Calculated properties

Q: What does optB86b-vdW give for NaCl-type ytterbium monophosphide?
A: The local spin moment on Yb is 0.00 μB.
When it is measured, the ordered moment is 0.79 μB (for Yb).

Q: What does LDA give for LiO8W2Yb in No. 13?
A: The local spin moment on Yb is 0.82 μB.

Task: estimate the r²SCAN+U result for Fe2O4Yb in No. 166.
Answer: local spin moment on Yb 0.76 μB, local spin moment on Fe 3.84 μB and local spin moment on O 0.24 μB

Q: What does RPBE give for KYbW2O8 in C2/c?
A: The local spin moment on Yb is 0.80 μB.